Simulation summary

1. TiN (Fm-3m), B step (close-packed, with a triangular microfacet) on the N-ended (111) surface, unreconstructed, one layer high, from the vicinal (553) surface with terraces 11.2 Å wide, second lowest-energy edge termination in PBEsol at midway chemical potentials, whose least coordinated atom is N with 2 neighbours, with 0.33 more N atoms per period than the crystal and its terraces would have: PBEsol number of missing neighbours per period (within 2.53 Å, beyond the terraces') 2, step period 2.98 Å, step height 2.43 Å
2. nickel monoaluminide (Pm-3m, #221), step running parallel to [010] on Al-terminated (100) terraces, unreconstructed monolayer-high step on vicinal (401) with 11.4 Å wide terraces, second most favorable edge termination in PBEsol at the midpoint of the chemical potential range, 6-fold Al as its least coordinated atom, 0.5 extra Al atoms per step repeat over bulk plus terraces: PBEsol number of missing neighbours per period (within 2.98 Å, beyond the terraces') 6, step period 2.86 Å, step height 2.86 Å